First-principles data

HSE06 gives monoclinic In4AsPSb2 (Cm) (remark: doubtful: it includes the strain energy of another functional's geometry) a mixing enthalpy with respect to Cm In2AsSb and Cm In2PSb of 1.419 meV/atom.